DFT results

## Sc4AuAg2Al (R-3m)
r2SCAN+SOC results
ΔE_f: -0.52 eV per atom